| Compound | Symmetry | Case | Method | Remark | Result |
|---|---|---|---|---|---|
| gaseous Mo(O)H⁻ | - | quintet, anion of: hydridooxomolybdenum | ωB97M-V//ωB97X-D3(BJ) | a ground state's spin is unsure | E(triplet) − E(quintet) 0.08 eV |
| an isolated pair of neutral Y and Xe atoms | - | lowest electronic state found, relative to the separate atoms | scalar-relativistic ωB97M-V | not checked against measurements | pair interaction energy at an interatomic distance of 1.4 Å 69.00 eV; pair interaction energy at an interatomic distance of 1.5 Å 49.82 eV; pair interaction energy at an interatomic distance of 1.6 Å 35.57 eV; pair interaction energy at an interatomic distance of 1.8 Å 18.37 eV; pair interaction energy at an interatomic distance of 2 Å 9.571 eV; pair interaction energy at an interatomic distance of 2.2 Å 4.922 eV |
| a-InGaZnO (In:Ga:Zn = 2:1:1) | - | O atom (bonded to 2 In and 1 Ga; 2.85 Å from the defect) at an O vacancy holding two H (charge 0; as two H on metals; the missing O was bonded to 1 In, 1 Ga and 2 Zn; nearest metals In at 1.9 Å, Ga at 2.0 Å, Zn at 2.1 Å, Zn at 2.2 Å and Zn at 3.6 Å) | r2SCAN | not checked against measurements; a learned potential made the glass; with the core hole its sign may differ | O 1s XPS binding energy shift (initial-state approximation) referenced to the mean of all O sites in the defect-free film 0.24 eV; O 1s binding energy shift without final-state effects, relative to the same atom in the absence of the defect 0.11 eV |
| gaseous SiH2(py)⁻ | - | doublet, anion of: dihydrido(pyridine)silicon | ωB97X-D3(BJ) | - | Si–H distance (center to ligand) 1.540 Å; silicon–nitrogen distance 1.867 Å; H–Si–H valence angle 94 degrees; H–Si–N angle 96 degrees |
| amorphous InGaZnO4 (cooled at 3 K/ps) | - | O atom (bonded to 1 In, 1 Ga and 2 Zn at 2.00 to 2.36 Å), defect-free, quenched sample 3 | r2SCAN | such values missed their lab check; a learned potential made the glass | C_Q (e²qQ/h) of ¹⁷O 2.36 MHz; quadrupole asymmetry parameter η 0.46 |
| CaAg2Ge2 | I4/mmm, tetragonal | (111) single crystal, transport along [1-10], fully diffuse surface scattering (p = 0) | r²SCAN + a Boltzmann size-effect model | not checked against measurements; its bulk resistivity comes from a calculation that missed its lab check | resistivity of a 5 nm wide square wire at 295 K 54.3 micro-ohm cm; resistivity of a 10 nm wide square wire at 295 K 33.7 micro-ohm cm; resistivity of a 20 nm wide square wire at 295 K 23.4 micro-ohm cm |
| H-terminated Si(001)-(2×1) except at the reaction site | - | reaction Br* + H* → HBr(g) (recombinative desorption) at neighbouring atoms of two dimers in one row (Si-Br and Si-H), 2.36 nm² surface cell | rev-vdW-DF2//r²SCAN+rVV10 | not checked against measurements | ΔE_rxn (separated products) 3.17 eV; reaction energy to the adsorbed products, before desorption 2.77 eV; energy cost of desorbing the gaseous product from the surface 0.40 eV |
| a-TiO2 with a surface OH coverage of 4.1 per nm² | - | reaction O-H* + Ru(tmm)(CO)3 → O-Ru(CO)3(tmm·H)* (Ru(tmm)(CO)3 = tricarbonyl(trimethylenemethane)ruthenium) at a full inhibitor layer of bis(dimethylamino)dimethylsilane (bound by SiMe2(NMe2)2 + H* → SiC4H12N* + C2H7N; 2.0 per nm²), supercell area 1.46 nm², p_gas = 10 Pa | transition-state theory on HSE06-D3(BJ)//r²SCAN+rVV10 | not checked against measurements; an unconfirmed saddle; one patch of a glass that a learned potential made; the product can fall back, so it assumes a further step that takes 1 s; with estimated vibrations | log10 of net reaction events per site per second at 150 °C, disregarding competing reactions -12.6; log10 of net reaction events per site per second at 250 °C, disregarding competing reactions -12.8; log10 of net reaction events per site per second at 350 °C, disregarding competing reactions -13.0 |